Calculated properties

GeO2 on Ge(001), Ge atom (bonded to 4 Ge at 2.43 to 2.46 Å; 2.8 Å from the defect's centre; 8.0 Å into the Ge from the interface) at interstitial H (charge -1; 7.8 Å into the Ge from the interface) in a stack
functional: HSE06 hybrid DFT
remark: one small model of the interface
germanium partial atomic charge (IAO scheme, ground state): -0.01 e

fully strained Si0.5Ge0.5 on Si(001), Ge atom (bonded to 4 Si at 2.38 to 2.40 Å; 2.6 Å from the defect's centre; 7.7 Å into the Si0.5Ge0.5 from the other interface) at interstitial H (charge -1; 7.5 Å into the Si0.5Ge0.5 from the interface) in a stack
functional: HSE06 hybrid DFT
remark: one small model of the interface
germanium partial atomic charge (IAO scheme, ground state): -0.08 e